Within r²SCAN, HfSiO4 (Fmmm) (ε_[010] = -2.4%, uniaxial) is found to have a maximum distance from Hf to its first-shell neighbors of 1.933 Å and a mean strain normal to the load axis of 0.957 %.
HfSnS2Se2 (P2/m) (+1% biaxial strain in the (100) plane) was studied in PBE+D3(BJ), where its maximum distance from Hf to its first-shell neighbors equals 2.728 Å and its strain perpendicular to the (100) plane equals -0.901 %.
Hf2SnPtS8 (P2/m) (ε_[100] = -0.8%, uniaxial) was studied in PBE+D3(BJ), where its maximum distance from Hf to its first-shell neighbors equals 2.543 Å and its mean strain normal to the load axis equals 0.186 %.
HfNiGe2 (Pmn2_1) (ε_[001] = +1.2%, uniaxial) was studied in PBEsol, where its maximum distance from Hf to its first-shell neighbors equals 3.113 Å and its mean strain normal to the load axis equals -0.302 %.
Within LDA, HfZr2O6 (Immm) is found to have a maximum distance from Hf to its first-shell neighbors of 2.165 Å.
Within PBEsol, HfZrTi2O8 (Imm2) ((001) biaxial strain, ε = +0.8%) is found to have a maximum distance from Hf to its first-shell neighbors of 2.086 Å and a strain perpendicular to the (001) plane of -0.465 %.
Within PBEsol, Hf2VN3 (P2/m) (-1.2% biaxial strain in the (001) plane) is found to have a maximum distance from Hf to its first-shell neighbors of 2.249 Å and a strain perpendicular to the (001) plane of 1.005 %.
Within r²SCAN, Hf3Ti3N4O6 (Cm) (-1.2% biaxial strain in the (001) plane) is found to have a maximum distance from Hf to its first-shell neighbors of 2.208 Å and a strain perpendicular to the (001) plane of 0.854 %.
Within r²SCAN, HfTi5N6 (P-1) ((100) biaxial strain, ε = +2.4%) is found to have a maximum distance from Hf to its first-shell neighbors of 2.219 Å and a strain perpendicular to the (100) plane of -1.120 %.
Within PBE, Hf5Zr2N7 (C2/m) ((010) biaxial strain, ε = +1%) is found to have a maximum distance from Hf to its first-shell neighbors of 2.320 Å and a strain perpendicular to the (010) plane of -0.673 %.
Hf6ZrN7 (C2/m) (+0.8% biaxial strain in the (001) plane) was studied in r²SCAN, where its maximum distance from Hf to its first-shell neighbors equals 2.282 Å and its strain perpendicular to the (001) plane equals -0.546 %.
Within PBEsol, Y2HfTiO7 (Cm) (-0.5% biaxial strain in the (100) plane) is found to have a maximum distance from Hf to its first-shell neighbors of 1.988 Å and a strain perpendicular to the (100) plane of 0.501 %.
Within PBEsol, HfTiGe2 (Cmmm) ((100) biaxial strain, ε = +1.5%) is found to have a maximum distance from Hf to its first-shell neighbors of 3.128 Å and a strain perpendicular to the (100) plane of -1.308 %.
Within PBEsol, HfZrSnGeO8 (Pm) (ε_[001] = -0.5%, uniaxial) is found to have a maximum distance from Hf to its first-shell neighbors of 2.096 Å and a mean strain normal to the load axis of 0.190 %.
Within PBEsol, HfNbTi2Si4 (Pmmm) (-0.75% biaxial strain in the (100) plane) is found to have a maximum distance from Hf to its first-shell neighbors of 2.945 Å and a strain perpendicular to the (100) plane of 0.736 %.
HfZrTi2NbN5 (Imm2) (+2% uniaxial strain along [010]) was studied in r²SCAN, where its maximum distance from Hf to its first-shell neighbors equals 2.256 Å and its mean strain normal to the load axis equals -0.328 %.
HfNb3O8 (Immm) was studied in r²SCAN, where its maximum distance from Hf to its first-shell neighbors equals 2.095 Å.
polar orthorhombic HfO2 (Pca2_1) (ε_[100] = +3%, uniaxial) was studied in PBE, where its maximum distance from Hf to its first-shell neighbors equals 2.387 Å and its mean strain normal to the load axis equals -0.468 %.
Within PBEsol, Zr3HfO8 (Pmm2) (-0.75% uniaxial strain along [100]) is found to have a maximum distance from Hf to its first-shell neighbors of 2.065 Å and a mean strain normal to the load axis of 0.257 %.
Within PBEsol, SrHf7 (Pmm2) ((001) biaxial strain, ε = +1.5%) is found to have a maximum distance from Hf to its first-shell neighbors of 3.374 Å and a strain perpendicular to the (001) plane of -1.047 %.
Within PBEsol, Hf3Ni2Si3 (Cmcm) is found to have a maximum distance from Hf to its first-shell neighbors of 3.389 Å.
Hf2TiVN4 (Cmmm) was studied in PBEsol, where its maximum distance from Hf to its first-shell neighbors equals 2.178 Å.
HfVO4 (Pc) ((010) biaxial strain, ε = +1.5%) was studied in PBEsol, where its maximum distance from Hf to its first-shell neighbors equals 2.292 Å and its strain perpendicular to the (010) plane equals -1.669 %.
Within r²SCAN, HfZr2TiN4 (C2/m) (ε_[001] = +2%, uniaxial) is found to have a maximum distance from Hf to its first-shell neighbors of 2.229 Å and a mean strain normal to the load axis of -0.519 %.